Relaxed structures from a DFT study of Sc(acac)3 adsorbed on Al/Sc-terminated Al3Sc(111) precovered with 4.9 CH3 per nm²

They can include metastable forms and reference structures, such as a clean host or a free molecule. Learned potentials proposed many of the starting structures, and made any amorphous part.

A slab (Al84C25H51O6Sc29), relaxed in rev-vdW-DF2 with the first 56 atoms held:
195
Lattice="15.3199 0 0 -7.66 13.2674 0 0 0 30" pbc="T T F"
Sc 0 0 6
Al 7.66 0 6
Al 2.736 0.948 6
Al 10.396 0.948 6
Sc 5.471 1.895 6
Al 13.131 1.895 6
Al 0.547 2.843 6
Al 8.207 2.843 6
Al 3.283 3.791 6
Sc 10.943 3.791 6
Al -1.641 4.738 6
Al 6.019 4.738 6
Sc 1.094 5.686 6
Al 8.754 5.686 6
Al -3.83 6.634 6
Al 3.83 6.634 6
Al -1.094 7.581 6
Sc 6.566 7.581 6
Al 1.641 8.529 6
Al 9.301 8.529 6
Sc -3.283 9.477 6
Al 4.377 9.477 6
Al -0.547 10.424 6
Al 7.113 10.424 6
Al -5.471 11.372 6
Sc 2.189 11.372 6
Al -2.736 12.32 6
Al 4.924 12.32 6
Al 6.019 0.316 8.364
Al 13.678 0.316 8.364
Al 1.094 1.264 8.364
Sc 8.754 1.264 8.364
Al 3.83 2.211 8.364
Al 11.49 2.211 8.364
Sc -1.094 3.159 8.364
Al 6.566 3.159 8.364
Al 1.641 4.107 8.364
Al 9.301 4.107 8.364
Sc 4.377 5.054 8.364
Al 12.037 5.054 8.364
Al -0.547 6.002 8.364
Al 7.113 6.002 8.364
Al 2.189 6.95 8.364
Sc 9.848 6.95 8.364
Al -2.736 7.897 8.364
Al 4.924 7.897 8.364
Sc 0 8.845 8.364
Al 7.66 8.845 8.364
Al -4.924 9.793 8.364
Al 2.736 9.793 8.364
Al -2.189 10.74 8.364
Sc 5.471 10.74 8.364
Al 0.547 11.688 8.364
Al 8.207 11.688 8.364
Sc -4.377 12.636 8.364
Al 3.283 12.636 8.364
Al 4.384 0.642 10.702
Sc 12.061 0.65 10.723
Al 7.114 1.573 10.69
Sc 2.165 2.505 10.693
Al 0.001 4.446 10.7
Al 2.735 5.354 10.738
Al 10.402 5.351 10.722
Al 5.465 6.356 10.725
Al 8.199 7.257 10.748
Al -4.365 8.242 10.742
Al -1.666 9.173 10.736
Sc 8.725 10.148 10.695
Al 1.117 10.151 10.68
Al 1.654 12.934 10.714
Al -0.518 1.594 10.777
Al 9.815 2.505 10.782
Al 4.907 3.528 10.754
Al 12.574 3.493 10.765
Sc -2.22 6.346 10.762
Al 0.548 7.252 10.754
Sc 3.265 8.209 10.784
Al 6.01 9.154 10.755
Al 3.849 11.046 10.805
Al -3.827 11.08 10.788
Sc -1.096 12.003 10.816
Al 6.573 12.061 10.77
Al -6.003 12.936 10.807
Sc 7.645 4.424 10.852
Al 10.329 0.784 12.948
Al 9.375 8.572 12.86
Al 2.904 0.942 13.005
Sc 5.505 1.982 13.036
Al 3.207 3.744 13.003
Al -1.577 4.702 12.983
Al 1.565 8.532 12.995
Al -0.54 10.308 12.987
Al 7.043 10.322 13.02
Al 7.65 0.139 13.096
Al 13.083 2.014 13.067
Al -1.045 7.524 13.057
Al 5.007 12.387 13.127
Sc 0.029 0.01 13.24
Al 0.502 2.821 13.193
Al 8.299 2.774 13.18
Sc 10.922 3.776 13.175
Al 5.868 4.705 13.205
Sc 1.155 5.632 13.166
Al 8.779 5.832 13.183
Al 3.84 6.536 13.169
Sc 6.566 7.561 13.167
Sc -3.262 9.428 13.203
Al 4.324 9.486 13.151
Sc 2.156 11.334 13.221
Al -5.465 11.378 13.186
Al 11.434 6.628 13.302
Al -2.761 12.416 13.33
O -1.563 10.155 14.628
O 1.751 8.154 14.819
O -0.718 7.325 14.931
C 7.102 9.347 14.918
C 12.292 2.547 14.959
C 9.207 3.148 15.04
C 5.677 3.612 15.031
C 7.921 6.312 15.049
C 3.823 10.278 15.009
C 0.717 2.021 15.103
C 2.23 6.832 15.112
C -3.751 7.687 15.111
O 0.961 10.995 15.07
C -2.059 11.467 15.136
C -6.271 11.909 15.054
C 5.702 12.845 15.062
H 5.759 2.509 15.201
H 11.924 3.561 15.222
H 3.415 11.294 15.186
H 14.061 0.385 15.337
H 9.869 4.001 15.306
H 6.856 6.546 15.267
H 6.357 8.597 15.257
H -3.924 8.776 15.255
H 8.081 9.062 15.333
H 8.031 12.238 15.326
H 0.611 0.979 15.444
H 1.742 2.312 15.398
H 11.643 1.819 15.468
H 9.612 2.24 15.506
H 13.268 2.52 15.47
H 4.724 3.92 15.487
C -0.2 6.146 15.456
H 6.794 10.249 15.47
H 4.809 10.323 15.487
H 4.741 13.191 15.475
H 8.274 3.376 15.579
H 8.06 5.349 15.558
C 1.166 5.958 15.581
H 8.534 7.049 15.59
H 10.685 7.242 15.595
H 3.2 9.588 15.586
H -6.193 10.931 15.553
H 5.981 11.957 15.645
H -5.564 12.59 15.551
H 0.009 2.604 15.717
H 6.481 4.025 15.661
H -2.864 7.438 15.704
H 4.252 7.441 15.709
Sc 0.121 9.154 15.736
H -2.125 5.206 15.761
H -4.015 10.707 15.751
C 0.379 12.026 15.766
C -0.966 12.243 15.759
H 2.123 13.262 15.925
H 1.479 5.043 16.092
C 3.398 6.864 16.096
C -3.146 11.228 16.177
C -1.176 5.372 16.291
H 3.748 5.842 16.306
H -1.31 13.1 16.347
H -0.76 4.405 16.602
H -3.509 12.196 16.556
C 1.339 12.837 16.58
H 3.07 7.331 17.042
H -2.765 10.635 17.025
H 8.495 0.392 17.106
H -1.408 5.961 17.198
O -1.226 8.776 17.29
H 1.846 12.188 17.313
O 1.387 9.354 17.4
C -1.16 8.732 18.57
C 1.239 9.275 18.669
H -2.847 7.458 18.892
H -3.194 9.182 19.043
H 3.24 8.774 19.223
H 2.894 10.505 19.231
C -2.447 8.408 19.279
C 0.017 8.971 19.293
C 2.476 9.521 19.49
H -2.324 8.341 20.366
H -0.016 8.918 20.38
H 2.284 9.474 20.569

A slab (Al84C25H51O6Sc29), relaxed in rev-vdW-DF2 with the first 56 atoms held:
195
Lattice="15.3199 0 0 -7.66 13.2674 0 0 0 30" pbc="T T F"
Sc 0 0 6
Al 7.66 0 6
Al 2.736 0.948 6
Al 10.396 0.948 6
Sc 5.471 1.895 6
Al 13.131 1.895 6
Al 0.547 2.843 6
Al 8.207 2.843 6
Al 3.283 3.791 6
Sc 10.943 3.791 6
Al -1.641 4.738 6
Al 6.019 4.738 6
Sc 1.094 5.686 6
Al 8.754 5.686 6
Al -3.83 6.634 6
Al 3.83 6.634 6
Al -1.094 7.581 6
Sc 6.566 7.581 6
Al 1.641 8.529 6
Al 9.301 8.529 6
Sc -3.283 9.477 6
Al 4.377 9.477 6
Al -0.547 10.424 6
Al 7.113 10.424 6
Al -5.471 11.372 6
Sc 2.189 11.372 6
Al -2.736 12.32 6
Al 4.924 12.32 6
Al 6.019 0.316 8.364
Al 13.678 0.316 8.364
Al 1.094 1.264 8.364
Sc 8.754 1.264 8.364
Al 3.83 2.211 8.364
Al 11.49 2.211 8.364
Sc -1.094 3.159 8.364
Al 6.566 3.159 8.364
Al 1.641 4.107 8.364
Al 9.301 4.107 8.364
Sc 4.377 5.054 8.364
Al 12.037 5.054 8.364
Al -0.547 6.002 8.364
Al 7.113 6.002 8.364
Al 2.189 6.95 8.364
Sc 9.848 6.95 8.364
Al -2.736 7.897 8.364
Al 4.924 7.897 8.364
Sc 0 8.845 8.364
Al 7.66 8.845 8.364
Al -4.924 9.793 8.364
Al 2.736 9.793 8.364
Al -2.189 10.74 8.364
Sc 5.471 10.74 8.364
Al 0.547 11.688 8.364
Al 8.207 11.688 8.364
Sc -4.377 12.636 8.364
Al 3.283 12.636 8.364
Sc 12.034 0.614 10.743
Al 4.375 0.655 10.728
Al 9.853 2.585 10.745
Al 4.921 3.475 10.724
Al 0.009 4.44 10.697
Al 2.729 5.37 10.743
Al 5.441 6.301 10.722
Al 8.241 7.257 10.718
Al 6.047 9.123 10.689
Al -1.629 9.162 10.733
Al 1.123 10.155 10.736
Al -3.809 11.055 10.719
Al 6.57 12.022 10.729
Al -6.029 12.944 10.72
Al 1.668 12.892 10.689
Al -0.549 1.607 10.784
Al 7.146 1.565 10.798
Sc 2.167 2.512 10.769
Al 12.58 3.454 10.776
Sc 7.654 4.449 10.758
Al 10.448 5.361 10.751
Sc -2.168 6.327 10.756
Al 0.532 7.305 10.781
Al -4.372 8.232 10.774
Sc 3.27 8.189 10.82
Sc 8.768 10.12 10.756
Sc -1.104 12.026 10.755
Al 3.908 11.025 10.866
Al 10.213 0.949 12.857
Al 3.249 3.894 13.004
Al -1.524 4.641 12.959
Sc 6.645 7.542 13.02
Al -0.451 10.412 13.015
Al 7.016 10.371 13.02
Sc 0.023 0.072 13.122
Al 2.884 0.932 13.073
Sc 5.495 1.854 13.121
Al 5.881 4.67 13.06
Al 8.768 5.83 13.055
Al 1.541 8.606 13.075
Al 4.518 9.384 13.147
Sc -3.306 9.47 13.121
Al -5.528 11.522 13.075
Al -2.814 12.193 13.071
Al 13.019 1.883 13.177
Al 0.529 2.844 13.227
Al 8.234 2.969 13.166
Sc 10.932 3.8 13.236
Sc 1.052 5.716 13.171
Al 11.524 6.557 13.162
Al -1.094 7.625 13.181
Al 9.353 8.632 13.161
Al 5.002 12.351 13.218
Al -0.014 13.264 13.201
Sc 2.31 11.412 13.301
Al 3.974 6.601 13.37
O 3.657 10.106 14.672
C 7.779 6.337 14.912
O 1.456 8.359 14.923
C 6.897 0.799 14.997
C 3.71 1.412 14.954
C -4.968 8.853 15.017
C -2.688 11.236 14.96
C 4.004 11.529 15.041
C -6.428 11.899 14.955
C 0.248 1.818 15.059
H 6.561 1.851 15.141
C 12.263 2.28 15.08
C 8.94 3.291 15.114
C 11.629 5.707 15.069
H -0.535 1.04 15.204
H 4.57 2.073 15.186
O 3.441 6.642 15.195
C 0.501 7.308 15.16
H 7.274 7.305 15.151
H -3.912 8.527 15.167
H -2.712 10.154 15.198
H 7.993 12.496 15.202
H 11.279 2.7 15.344
H 7.15 5.544 15.345
H 8.626 10.901 15.339
H -1.701 11.537 15.345
H 2.874 1.976 15.388
H 9.671 4.064 15.406
H 11.573 4.644 15.357
H -2.685 6.007 15.403
H 7.874 0.806 15.501
H 12.209 1.256 15.488
H 8.697 6.373 15.525
H 6.234 0.159 15.593
H 3.851 0.505 15.563
H 1.129 1.507 15.634
H 9.228 2.354 15.613
H -0.187 2.69 15.576
H 8.005 3.635 15.584
C 2.473 5.736 15.582
C 1.13 6.063 15.59
H 9.793 8.073 15.557
H -5.11 9.786 15.575
H -3.461 11.683 15.609
H -5.63 12.311 15.598
H 2.603 13.184 15.579
H 13.007 2.838 15.67
H 10.894 6.221 15.71
H 6.032 10.975 15.675
C 2.763 12.106 15.666
H -1.071 8.683 15.798
H 3.889 4.141 15.882
H 0.457 5.319 16.027
C 5.168 11.551 16.037
C -0.534 7.798 16.169
Sc 3.142 8.604 16.18
H 5.484 12.594 16.201
C 3.017 4.591 16.379
H -1.266 7.014 16.413
H 2.256 3.822 16.567
C 2.068 11.447 16.67
O 5.158 8.546 16.755
H 4.848 11.138 17.008
H -0.013 8.083 17.103
O 2.344 10.231 17.053
H -0.008 11.615 17.19
H 0.867 13.175 17.233
H 3.369 4.986 17.35
H 7.744 7.804 17.33
C 0.951 12.101 17.435
H 7.397 9.52 17.591
C 5.717 8.221 17.862
O 2.873 7.597 17.971
C 7.191 8.508 17.972
H 1.126 11.946 18.51
C 3.666 7.325 18.941
C 5.039 7.619 18.938
H 7.562 8.412 18.999
H 2.509 5.749 19.808
H 5.617 7.365 19.826
C 3.037 6.658 20.134
H 2.276 7.33 20.561
H 3.768 6.399 20.909

A slab (Al84C25H51O6Sc29), relaxed in rev-vdW-DF2 with the first 56 atoms held:
195
Lattice="15.3199 0 0 -7.66 13.2674 0 0 0 30" pbc="T T F"
Sc 0 0 6
Al 7.66 0 6
Al 2.736 0.948 6
Al 10.396 0.948 6
Sc 5.471 1.895 6
Al 13.131 1.895 6
Al 0.547 2.843 6
Al 8.207 2.843 6
Al 3.283 3.791 6
Sc 10.943 3.791 6
Al -1.641 4.738 6
Al 6.019 4.738 6
Sc 1.094 5.686 6
Al 8.754 5.686 6
Al -3.83 6.634 6
Al 3.83 6.634 6
Al -1.094 7.581 6
Sc 6.566 7.581 6
Al 1.641 8.529 6
Al 9.301 8.529 6
Sc -3.283 9.477 6
Al 4.377 9.477 6
Al -0.547 10.424 6
Al 7.113 10.424 6
Al -5.471 11.372 6
Sc 2.189 11.372 6
Al -2.736 12.32 6
Al 4.924 12.32 6
Al 6.019 0.316 8.364
Al 13.678 0.316 8.364
Al 1.094 1.264 8.364
Sc 8.754 1.264 8.364
Al 3.83 2.211 8.364
Al 11.49 2.211 8.364
Sc -1.094 3.159 8.364
Al 6.566 3.159 8.364
Al 1.641 4.107 8.364
Al 9.301 4.107 8.364
Sc 4.377 5.054 8.364
Al 12.037 5.054 8.364
Al -0.547 6.002 8.364
Al 7.113 6.002 8.364
Al 2.189 6.95 8.364
Sc 9.848 6.95 8.364
Al -2.736 7.897 8.364
Al 4.924 7.897 8.364
Sc 0 8.845 8.364
Al 7.66 8.845 8.364
Al -4.924 9.793 8.364
Al 2.736 9.793 8.364
Al -2.189 10.74 8.364
Sc 5.471 10.74 8.364
Al 0.547 11.688 8.364
Al 8.207 11.688 8.364
Sc -4.377 12.636 8.364
Al 3.283 12.636 8.364
Al 4.4 0.664 10.73
Al -0.526 1.537 10.657
Al 7.118 1.575 10.724
Al 9.851 2.534 10.727
Al -0.017 4.433 10.745
Al 10.412 5.361 10.712
Al 5.464 6.324 10.715
Al 0.598 7.242 10.704
Al 8.179 7.26 10.733
Sc 3.301 8.199 10.662
Al -1.668 9.179 10.694
Al 6.001 9.15 10.739
Al -3.793 11.016 10.735
Al 3.801 11.022 10.707
Al 1.665 12.923 10.728
Sc 12.04 0.637 10.815
Sc 2.189 2.504 10.754
Al 4.931 3.485 10.784
Al 12.595 3.476 10.76
Sc 7.651 4.415 10.793
Al 2.744 5.335 10.783
Sc -2.19 6.351 10.771
Al -4.377 8.183 10.81
Al 1.057 10.058 10.805
Sc 8.754 10.108 10.834
Sc -1.061 12.007 10.759
Al 6.54 12.014 10.754
Al -5.979 12.943 10.819
Al 0.398 2.758 12.896
Al -0.938 7.762 12.915
Al 8.794 5.768 12.995
Al 3.856 6.606 13.041
Al 6.949 10.393 13.029
Al -2.808 12.341 12.958
Al 7.584 0.132 13.072
Al 10.302 0.793 13.071
Sc 5.52 1.984 13.139
Al 13.122 2.038 13.137
Al 8.379 2.828 13.066
Sc 10.983 3.784 13.118
Al -1.6 4.865 13.132
Al 1.723 8.412 13.097
Al 9.273 8.428 13.067
Al 4.32 9.494 13.065
Sc 2.112 11.337 13.14
Al -5.405 11.431 13.098
Al 4.952 12.271 13.128
Sc 7.6 13.265 13.125
Al 3.185 3.769 13.187
Al 5.962 4.727 13.206
Sc 1.075 5.651 13.153
Sc 6.496 7.547 13.2
Sc -3.283 9.464 13.238
Al 2.858 0.979 13.347
Al 11.479 6.637 13.279
Al -0.584 10.474 13.271
O -6.431 12.204 14.603
O 8.953 8.466 14.937
O 6.954 10.152 14.905
O -4.532 10.485 14.935
C 6.707 0.58 14.96
C 12.405 2.793 15.009
C 9.214 3.24 14.959
C 2.441 4.427 15.032
C -0.684 5.204 15.008
C 5.75 12.851 14.979
C 2.527 13.121 14.983
C 5.776 3.706 15.062
C -3.358 7.672 15.067
C 0.504 10.57 15.074
C 2.086 0.038 15.154
H 5.681 0.956 15.163
H 4.99 2.94 15.249
H 10.082 3.882 15.204
H 12.104 3.851 15.18
H 2.031 5.441 15.23
H 0.014 6.038 15.234
H -2.61 8.488 15.185
C 6.078 9.065 15.231
H 1.609 10.455 15.171
H 2.899 12.104 15.226
H 6.814 12.863 15.268
H 12.966 0.492 15.398
H 8.389 3.799 15.418
C 8.056 7.484 15.385
H -1.007 12.831 15.38
H 10.919 0.489 15.501
H 0.485 1.495 15.518
H 9.351 2.312 15.534
H 13.394 2.743 15.493
H 1.788 3.696 15.532
H -0.312 4.302 15.515
H -1.598 5.508 15.54
H 0.144 9.625 15.515
H 1.568 13.251 15.503
H 7.389 1.171 15.592
H 11.724 2.166 15.602
H 6.674 3.392 15.608
H 3.388 4.462 15.591
H 5.384 4.598 15.579
H -2.865 6.834 15.583
H -4.248 7.945 15.649
C 6.73 7.857 15.617
H 5.376 12.004 15.574
H 9.548 5.952 15.732
H 4.278 10.234 15.664
H 0.212 11.393 15.745
C -3.981 11.414 15.812
Sc 8.826 10.37 15.853
C -4.471 12.68 15.912
H -2.021 10.578 16.049
C 1.265 0.941 16.069
H 6.1 7.108 16.107
C 4.922 9.469 16.123
C 8.697 6.428 16.238
H 4.289 8.595 16.336
H 1.936 1.693 16.514
H 7.968 5.657 16.526
H 3.685 0.062 16.64
C -2.876 10.886 16.672
H 0.787 0.371 16.884
H 5.308 9.872 17.079
H 9.087 6.906 17.155
H -3.215 9.996 17.225
O 7.788 11.363 17.364
H -2.532 11.65 17.383
O 9.622 9.405 17.527
C 7.778 11.315 18.644
C 9.473 9.531 18.797
H 5.815 12.101 18.941
H 14.766 0.031 19.067
C 6.833 12.264 19.328
H 10.082 7.571 19.395
H -3.944 8.772 19.405
C 8.587 10.442 19.39
C 10.313 8.618 19.647
H 6.837 12.152 20.418
H 8.517 10.468 20.477
H 10.156 8.777 20.72

A slab (Al84C25H51O6Sc29), relaxed in rev-vdW-DF2 with the first 56 atoms held:
195
Lattice="15.3199 0 0 -7.66 13.2674 0 0 0 30" pbc="T T F"
Sc 0 0 6
Al 7.66 0 6
Al 2.736 0.948 6
Al 10.396 0.948 6
Sc 5.471 1.895 6
Al 13.131 1.895 6
Al 0.547 2.843 6
Al 8.207 2.843 6
Al 3.283 3.791 6
Sc 10.943 3.791 6
Al -1.641 4.738 6
Al 6.019 4.738 6
Sc 1.094 5.686 6
Al 8.754 5.686 6
Al -3.83 6.634 6
Al 3.83 6.634 6
Al -1.094 7.581 6
Sc 6.566 7.581 6
Al 1.641 8.529 6
Al 9.301 8.529 6
Sc -3.283 9.477 6
Al 4.377 9.477 6
Al -0.547 10.424 6
Al 7.113 10.424 6
Al -5.471 11.372 6
Sc 2.189 11.372 6
Al -2.736 12.32 6
Al 4.924 12.32 6
Al 6.019 0.316 8.364
Al 13.678 0.316 8.364
Al 1.094 1.264 8.364
Sc 8.754 1.264 8.364
Al 3.83 2.211 8.364
Al 11.49 2.211 8.364
Sc -1.094 3.159 8.364
Al 6.566 3.159 8.364
Al 1.641 4.107 8.364
Al 9.301 4.107 8.364
Sc 4.377 5.054 8.364
Al 12.037 5.054 8.364
Al -0.547 6.002 8.364
Al 7.113 6.002 8.364
Al 2.189 6.95 8.364
Sc 9.848 6.95 8.364
Al -2.736 7.897 8.364
Al 4.924 7.897 8.364
Sc 0 8.845 8.364
Al 7.66 8.845 8.364
Al -4.924 9.793 8.364
Al 2.736 9.793 8.364
Al -2.189 10.74 8.364
Sc 5.471 10.74 8.364
Al 0.547 11.688 8.364
Al 8.207 11.688 8.364
Sc -4.377 12.636 8.364
Al 3.283 12.636 8.364
Sc 12.067 0.617 10.737
Al -0.534 1.566 10.715
Al 7.101 1.573 10.705
Al 4.962 3.446 10.687
Al 12.58 3.454 10.712
Al 10.431 5.341 10.677
Al 0.603 7.224 10.738
Sc 3.313 8.218 10.717
Sc 8.789 10.119 10.707
Al 3.813 11.042 10.706
Sc -1.053 12.017 10.714
Al -6.04 12.944 10.715
Al 1.674 12.959 10.722
Al 4.327 0.573 10.8
Sc 2.223 2.526 10.793
Al 9.801 2.467 10.79
Al -0.035 4.386 10.817
Sc 7.699 4.426 10.794
Al 2.746 5.347 10.791
Sc -2.157 6.32 10.786
Al 5.461 6.3 10.797
Al 8.214 7.252 10.786
Al -4.384 8.201 10.788
Al -1.633 9.146 10.775
Al 6.06 9.144 10.759
Al 1.068 10.066 10.792
Al -3.782 11.042 10.756
Al 6.517 11.941 10.803
Al 0.432 2.687 13.039
Al 5.904 4.586 13.024
Al 11.367 6.489 13.003
Al -5.476 11.55 13.049
Al 7.658 0.192 13.056
Al 10.401 0.857 13.126
Sc 5.353 1.861 13.083
Al 13.074 2.058 13.079
Sc 10.819 3.766 13.066
Al -1.071 7.732 13.143
Al 1.641 8.442 13.111
Al 4.371 9.65 13.066
Al 7.121 10.345 13.114
Sc 2.119 11.382 13.088
Al -2.715 12.231 13.118
Sc 7.535 13.236 13.107
Al 3.267 3.932 13.174
Sc 1.044 5.646 13.213
Al 8.734 5.833 13.173
Al 3.847 6.731 13.163
Sc 6.54 7.568 13.212
Al 9.33 8.632 13.159
Sc -3.292 9.459 13.197
Al -0.538 10.531 13.173
Al 2.632 0.969 13.347
Al 8.114 2.872 13.339
Al -1.723 4.747 13.3
Al 4.849 12.329 13.319
C 2.447 4.511 15.039
C 7.894 6.397 15.038
C 4.726 7.179 15.006
C -1.964 8.236 15.008
C -5.122 9.096 15.02
C 0.425 10.984 15
C 3.732 1.302 15.097
C 9.253 3.235 15.077
C -0.775 5.143 15.114
C 5.897 12.843 15.07
H 4.815 1.552 15.214
H 10.326 3.528 15.204
H 1.501 11.198 15.222
H 2.107 5.532 15.314
H 0.043 5.866 15.317
H 7.572 7.424 15.316
H 5.51 7.929 15.252
H -2.252 9.266 15.308
H -4.288 9.794 15.252
H 6.978 13.071 15.253
H 9.326 9.621 15.443
H 12.999 0.403 15.54
H 1.777 3.787 15.53
H 7.204 5.695 15.533
H -2.683 7.532 15.454
H 3.834 7.636 15.47
H -1.009 8.092 15.541
H -0.14 11.814 15.458
H 3.629 0.336 15.618
H 9.174 2.273 15.61
H -0.52 4.202 15.625
H 3.421 4.454 15.559
H -1.634 5.585 15.646
H 4.961 6.278 15.595
H 8.867 6.309 15.555
H 10.366 8.183 15.615
H 0.221 10.076 15.59
H 3.197 2.061 15.69
H 8.689 3.984 15.652
H 5.712 11.933 15.663
H 6.118 3.292 16.168
H 7.129 9.85 16.274
H 1.374 8.036 16.415
C 6.291 2.983 17.212
H 6.078 1.913 17.327
C 7.322 10.058 17.341
H 7.362 3.149 17.418
C 1.027 7.867 17.449
H 0.601 6.851 17.482
H 8.328 10.479 17.458
H 0.244 8.594 17.697
H 6.581 10.812 17.65
O 5.481 5.098 17.899
O 5.992 8.211 17.978
O 3.18 7.157 18.114
C 5.492 3.841 18.151
C 7.106 8.816 18.16
C 2.201 7.934 18.388
Sc 4.981 6.748 19.1
C 8.088 8.398 19.076
H 9.027 8.948 19.105
C 4.844 3.248 19.248
H 4.866 2.163 19.327
C 2.164 8.804 19.49
H 1.284 9.434 19.613
C 7.918 7.322 19.965
O 6.841 6.643 20.068
C 4.184 3.973 20.256
O 4.14 5.249 20.305
O 4.257 8.204 20.427
C 3.186 8.898 20.452
H 9.312 5.87 20.675
H 9.934 7.548 20.759
C 9.046 6.918 20.879
H 3.559 2.154 21.278
C 3.485 3.244 21.372
H 2.425 3.538 21.384
H 2.125 10.452 21.55
C 3.044 9.857 21.605
H 3.915 10.528 21.626
H 8.7 6.962 21.922
H 3.914 3.56 22.334
H 3.056 9.29 22.547
